Simulation summary

compound, space group, system, functional, remark, result
Ti3Ta2C4, C2/m, -, PBEsol, -, modulus of rigidity (G) 163 GPa; Young's modulus E 398 GPa
Mg₃₁SrGe₁₆, I4̄3m, -, B3LYP, -, E_form -0.41 eV/atom
WZr₃N₆, Ia3̄, -, r2SCAN, no self-trapped carrier was found, STH binding energy 0.00 eV
V₅GeSi₂(110) surface, I4/mcm, -, r2SCAN, -, surface formation energy 2.55 J m⁻²
Ta₂La₃P₂N₄, I4/mmm, -, r2SCAN, -, magnetic moment per atom 0.00 μB per atom
TaW5, Cmmm, (131) surface, r2SCAN, -, electron work function 4.80 eV
ScTi5N4, C2/m, -, r2SCAN, +1.27 eV on another face, r²SCAN adsorption energy difference ΔE_H − ΔE_OH 0.92 eV
SnHf₃O₈, I4̄2m, "ion: Cu, by: interstitial, directions: 1", "r²SCAN (on a learned potential's structures, which DFT didn't relax again where its forces were small, with any size correction from that potential's own relaxations)", -, interstitial Cu migration barrier along the lowest-energy path 0.721 eV
ScTi, Pbcm, -, r²SCAN+rVV10, -, K0 68 GPa
BeCdGe₂N₄, I4̄, -, r2SCAN, -, magnetic moment per atom 0.00 μB per atom
2H-MoSe₂(0001) surface, P6₃/mmc, -, r²SCAN+rVV10, -, surface formation energy 0.19 J m⁻²
Mo3C2, R-3c, interstitial Cl, r2SCAN, -, interstitial chlorine binding energy -3.68 eV; V(host + one Cl atom) − V(host) 12.3 Å3; change in total magnetic moment of the cell on adding one Cl atom 0.00 Bohr magnetons
GeMo4S8, F-43m, neutral Mo vacancy, r²SCAN+rVV10, -, total magnetic moment difference (cell with one vacancy minus perfect cell) 0.00 Bohr magnetons
Cr₂InKO₈, R3̄, -, r²SCAN+rVV10, -, magnetic moment per atom 0.00 μB per atom
ZrPbO₃, Amm2, -, r2SCAN, -, surface oxygen vacancy formation energy 4.11 eV
Ta₈Mg₁₅CaN₂₄, P1, -, r²SCANh, -, calculated bandgap energy 4.14 eV